First-principles data

| Formula | Space group | Method | Remark | Direction-averaged hole mass mh (harmonic mean) [mₑ] |
|---|---|---|---|---|
| LaYMo2N6 | Pm | TM | doubtful | 0.989 |